Computed values

Formula; System; Method; Remark; Result
a free-standing (100) film of 6 cation layers cut from antipolar orthorhombic (Pbca) ZrO2; indexed on a 10.1 × 5.3 × 5.1 Å cell, with 2 H2O taken up on each face per 27 Å² cell; LDA on r2SCAN+rVV10 geometries; the same calculation in r2SCAN+rVV10 missed its lab check; "surface energy (mean of both faces, relative to the crystal and free H2O at 0 K) -0.42 J/m2; energy change from the bare film (per H2O taken up, negative if favorable) -1.983 eV"
slab model of the orthorhombic Pca21 Hf0.5Zr0.5O2 (101) surface (free-standing, 8 cation layers); polar axis: c, ordering: alternate Hf/Zr planes, positive face: F⁻ added, negative face: O → F, count on each face: 1 per 37 Å² cell; HSE06 on r2SCAN+rVV10 geometries; not checked against measurements; "surface energy (mean of both faces, relative to the crystal and free HF and H2O at 0 K) 0.96 J/m2; energy relative to the bulk monoclinic (P21/c) phase and free HF and H2O at 0 K 343.2 meV per cation; energy of the crystal that it was cut from relative to the bulk monoclinic (P21/c) phase 66.5 meV per cation; energy change from the bare film (per pair of charges put on the faces, taking up HF and giving off H2O, negative if favorable) -3.822 eV; vacuum level at the polarization's positive face minus that at its negative face -0.48 eV; change in ionisation energy from the bare film (from the bulk band edge, mean of both faces) 0.64 eV"